HSE gives a neutral Y vacancy (14-fold site) in YO (R-3m) (28-atom cell, Y-rich) (remark: doubtful: it includes the strain energy of another functional's geometry) a formation energy E_f of 2.7 eV.

GGA-PBEsol predicts that a neutral Ru-on-Ti antisite (site 1 of 3) in Ti6RuAlC4 (P-6m2) (48-atom cell, from the pure elements) has a formation energy E_f of 1.1 eV.

HSE gives V_N^0 (next to 2 Cr and 4 Ti) in Ti4CrCN4 (C2/m) (30-atom supercell, referenced to the pure elements) (remark: not the ground state; doubtful: it includes the strain energy of another functional's geometry) a formation energy E_f of 2.6 eV.

PBEsol+D3(BJ) gives Ga_As^0 in Ga4NP2As (P-4m2) (32-atom supercell, referenced to the pure elements) (remark: doubtful: it includes the strain energy of another functional's geometry) a formation energy E_f of 1.6 eV.

MACE-MPA-0 (machine-learned potential) predicts that V_Sr^0 in Sr2ZrAlO6 (Fm-3m) (30-atom supercell, referenced to the pure elements) has a formation energy E_f of 7.9 eV.

HSE gives Sc_i^0 in Sc7NiI12 (R-3) (40-atom supercell, referenced to the pure elements) (remark: doubtful: it includes the strain energy of another functional's geometry) a formation energy E_f of 1.5 eV.

GGA-PBEsol gives a neutral I vacancy in a sheet of BaPbI (24-atom cell, from the pure elements) (remark: doubtful) a formation energy E_f of 2.9 eV.

r²SCAN gives B_i^0 in Hf2MoRu (P4/mmm) (32-atom supercell, referenced to the pure elements) a formation energy E_f of 0.0 eV.

MACE-MPA-0 (machine-learned potential) predicts that a neutral Ga vacancy (next to 4 P) in Ga4NP2Sb (Pmm2) (32-atom cell, from the pure elements) has a formation energy E_f of 2.5 eV.

r2SCAN+rVV10+SOC predicts that a neutral Ga vacancy (site 4 of 5) in Ba2InGa7 (P-4m2) (30-atom cell, from the pure elements) (remark: doubtful: it includes the strain energy of another functional's geometry) has a formation energy E_f of 1.6 eV.

GGA-PBEsol gives Fe_Co^0 in FeCoSb4 (P2/m) (24-atom supercell, referenced to the pure elements) a formation energy E_f of 0.4 eV.

HSE gives V_Hf^0 (site 2 of 4) in HfSiC2 (P3m1) (48-atom supercell, referenced to the pure elements) (remark: doubtful: it includes the strain energy of another functional's geometry) a formation energy E_f of 9.5 eV.

MACE-MPA-0 (machine-learned potential) predicts that a neutral Cl vacancy (site 1 of 2) in Rb2PdCl3I (Amm2) (28-atom cell, from the pure elements) has a formation energy E_f of 2.3 eV.

SG4 gives V_La^0 (12-fold site) in La2Ag2Sn3 (P2_1/m) (28-atom supercell, referenced to the pure elements) (remark: doubtful: it includes the strain energy of another functional's geometry) a formation energy E_f of 3.8 eV.

HSE gives V_P^0 (site 3 of 4) in ordered InP0.875As0.125 (Pmmm) (32-atom supercell, referenced to the pure elements) (remark: doubtful: it includes the strain energy of another functional's geometry) a formation energy E_f of -0.4 eV.

r²SCAN gives V_Ni^0 (next to 8 Ni and 4 Sb) in HfNi6Sb (P4/mmm) (32-atom supercell, referenced to the pure elements) a formation energy E_f of 0.6 eV.